optB88-vdW gives Zn substituting for Al (next to 4 Al, 5 Ta and 3 Ti) in TiTaAl2 in C2/m (1 in 18) an electronic density of states near the Fermi level (within about 0.4 eV) of 0.598 states/eV per atom. PBE0 predicts that Ga2AlIn9Te3Se9 in P31m (remark: doubtful: it includes the strain energy of another functional's geometry) has a ΔE_mix vs. P3m1 In3GaTeSe3 and P3m1 In3AlTeSe3 of -0.547 meV atom⁻¹. PBE predicts that a sheet of Hf3ZrSe6S2 has a CBM effective mass of 0.34 mₑ. LAK predicts that a neutral Sb vacancy defect (VSb) in half-Heusler PdYSb (24-atom supercell, referenced to the pure elements) (remark: doubtful: it includes the strain energy of another functional's geometry) has a formation enthalpy of 3.8 eV.